{"formula": "Hf2TiMoSi8", "sg": "P2, no. 3", "xc": "AM05", "computed band-gap energy [eV]": 0.00}